We ran HSE06 hybrid DFT on Li1 O5 Sb1 Ti1 in P-1 and found that its calculated direct gap E_g^dir is 4.42 eV.
We ran r2SCAN+rVV10 on NdBr2F in P63/mmc and found that its volume is 25.6 A^3/atom.
When Na3Cd2Bi3 in Cmcm is calculated with DFT-LDA, the formation energy from the elements is -0.23 eV per atom.
We ran r2SCAN+rVV10 on Cs3GaF6 (cesium gallium fluoride) in Fm-3m and found that its G is 12 GPa and its Young's modulus E is 33 GPa.
We ran r2SCAN meta-GGA on RaBa2FeO5 (radium barium iron oxide) in I4/mcm and found that its maximum local magnetic moment is 2.82 μ_B, its spontaneous magnetization is 0.00 T and its energy of the lowest non-ferromagnetic order relative to the ferromagnetic state is -4 meV per magnetic atom.
When I1 Sb1 Th1 in F-43m is calculated with r2SCAN+rVV10, the calculated energy gap is 1.17 eV.
We ran r2SCAN meta-GGA on intermetallic GdCdGa in P-62m and found that its formation energy from the elements is -0.57 eV per atom.
We ran r2SCAN+rVV10 on strontium hydroxychloride (Sr(OH)Cl) in P63mc and found that its volume is 18.2 A^3/atom.
When LiCrTcO4 (lithium chromium technetium oxide) in Cmc21 is calculated with HSE06 hybrid DFT, the volume is 9.9 A^3/atom.
When Cu1 F1 S1 Sr1 in Cmcm is calculated with DD-r2SCANH with spin-orbit coupling, the smallest vertical gap relative to the band gap E_g, both from DD-r2SCANH is 0.00 eV.
We ran r2SCAN meta-GGA on PrMg3 in Fm-3m and found that its mass per unit volume is 3.47 g/cm^3, its ΔE vs. competing phases is -34 meV per atom and its electronic DOS g(E_F) is 0.48 per eV per atom. In experiments on PrMg3 (Fm-3m), the density is 3.485 g/cm³ (Fe3Al type, single crystal).
When intermetallic PtZn2In in Cmcm is calculated with r2SCAN meta-GGA, the G is 27 GPa and the Young's modulus E is 72 GPa.